DFT results

With GFN1-xTB (tight binding), we obtain for trigonal Mo2SSe3 [P3m1] (+3% biaxial strain in the (0001) plane, other dimensions held) (remark: doubtful: it relaxed to a cell whose proportions differ from the given one's by over 8%) an energy relative to the unstrained structure of 16.98 meV atom⁻¹ and a mean in-plane stress (negative in compression) of 4.410 GPa.

With PBEsol0, we obtain for triclinic AgCdGaTe3 [P1] (Cm order with 71% unlike pairs) a calculated energy band gap of 1.29 eV.

With PBEsol, we obtain for orthorhombic TaNbN2 [Imm2] a formation enthalpy of -1.37 eV per atom.

Calculations on trigonal Sn3Ge12C [P3m1] with GFN1-xTB (tight binding) yield a frequency of the lowest Γ-point optical mode (negative values denote imaginary frequencies) of -92.65 cm-1.

With PBEsol, we obtain for trigonal Fe5Ge [P-3m1] (spins ferromagnetic) a cell volume per atom of 11.1 Å^3/atom.

With r2SCAN, we obtain for orthorhombic Ba3Fe2CuO8 [Pmmm] a crystal density of 6.479 g/cm3, an average nearest-neighbor distance ⟨dNN⟩ of 2.127 angstrom, a lattice parameter along the a axis of 3.947 angstrom, a b lattice parameter of 3.948 angstrom, a c-axis lattice parameter of 11.77 angstrom and a mean distance between the Ba site and its first-shell neighbors of 2.783 angstrom.

Calculations on orthorhombic TaNbMo14 [Cmmm] with PBEsol yield a cell volume per atom of 15.6 Å^3/atom.

With LDA, we obtain for a two-dimensional crystal of As5P (+3% biaxial strain in its plane) (remark: doubtful: the gap is so narrow that the bands may be inverted) a directionally averaged hole effective mass (harmonic mean) of 0.586 m0.

With SOGGA, we obtain for orthorhombic Ba4SrCaN2Bi2 [Cmmm] a cell volume per atom of 30.1 Å^3/atom.

With PET-OMat-S (machine-learned potential), we obtain for monoclinic Ru2NiCu5 [C2/m] (remark: without LO-TO splitting) an ω_max(Γ) of 271 cm-1.

Calculations on tetragonal Fe6GaGe [P4/mmm] with WC yield a cell volume per atom of 11.6 Å^3/atom.

Calculations on trigonal Zr4Si2CN [P-3m1] (on the lattice of Ti4Si2CN) with LDA yield a calculated energy band gap of 0.00 eV.